silicon dangling bond back-bonded to three carbon atoms near the interface of SiO$_2$ with the (1-100) face of 4H-SiC, 0.3 Å into the 4H-SiC from interface 2, total charge 0, reaction: Si• + H2 → Si-H + H by LC-ωPBE (remark: one path at one site in one model; the same calculation in HSE06 missed its lab check) => energy of the initial state relative to the neutral dangling bond alone and H2 in the gas 0.19 eV, energy of the transition state relative to the neutral dangling bond alone and H2 in the gas 0.88 eV, reaction energy from separated reactants to separated products 0.65 eV
SiO$_2$ on Si$_{0.75}$Ge$_{0.25}$(001) with the in-plane lattice parameter of the Si$_{0.75}$Ge$_{0.25}$ fixed to that of Si, Si dangling bond (backed by two Si and one Ge, a centre of the Pb family) near the interface, 0.9 Å into the Si0.75Ge0.25 from interface 1, total charge 0, reaction: Si• + H2 → Si-H + H by HISS (remark: one path at one site in one model; the released atom ends up bonded, not free; the same calculation in HSE06 missed its lab check) => energy of the initial state relative to the neutral dangling bond alone and H2 in the gas 0.09 eV, energy of the transition state relative to the neutral dangling bond alone and H2 in the gas 1.16 eV, reaction energy from separated reactants to separated products 1.02 eV
N-Si2 dangling bond near the polar Al$_{0.25}$Ga$_{0.75}$N/Si$_3$N$_4$ interfaces, 3.3 Å into the amorphous Si3N4 from interface 1, the metal face, (0001), of Al0.25Ga0.75N against Si3N4, total charge 0, reaction: N• + H2 → N-H + H by HSE06 (remark: one path at one site in one model; not checked against measurements) => energy of the initial state relative to the neutral dangling bond alone and H2 in the gas 0.51 eV, energy of the transition state relative to the neutral dangling bond alone and H2 in the gas 0.74 eV, energy of the final state relative to the neutral dangling bond alone and H2 in the gas -0.07 eV, reaction energy from separated reactants to separated products -0.26 eV
near-interface Si dangling bond with two O and one Si back-bonds at SiO$_2$ on Si(001) (model 2), 0.9 Å into the amorphous SiO2 from interface 1, total charge 0, reaction: Si• + H2 → Si-H + H by HSE06 (remark: one path at one site in one model; an end point may not be fully relaxed; this method missed its lab check) => energy of the initial state relative to the neutral dangling bond alone and H2 in the gas 0.00 eV, energy of the transition state relative to the neutral dangling bond alone and H2 in the gas 0.87 eV, energy of the final state relative to the neutral dangling bond alone and H2 in the gas 0.82 eV, reaction energy from separated reactants to separated products 0.80 eV
N-Si2 dangling bond near the polar GaN/Si$_3$N$_4$ interfaces, 2.4 Å into the amorphous Si3N4 from interface 2, the N face, (000-1), of GaN against Si3N4, total charge 0, reaction: N• + H2 → N-H + H by LC-ωPBE (remark: one path at one site in one model; the released atom ends up bonded, not free; not checked against measurements) => energy of the initial state relative to the neutral dangling bond alone and H2 in the gas 0.35 eV, energy of the transition state relative to the neutral dangling bond alone and H2 in the gas 1.38 eV, reaction energy from separated reactants to separated products 0.16 eV
HfO$_2$/SiO$_2$ stack on Si(110), Si dangling bond (backed by three Si, a centre of the Pb family) near the interface, 0.7 Å into the Si from interface 1, the upper (110) face of Si against SiO2, total charge 0, reaction: Si• + H2 → Si-H + H by r²SCAN+rVV10 (remark: one path at one site in one model; the same calculation in HSE06 missed its lab check) => energy of the initial state relative to the neutral dangling bond alone and H2 in the gas 0.06 eV, reaction energy from separated reactants to separated products 1.22 eV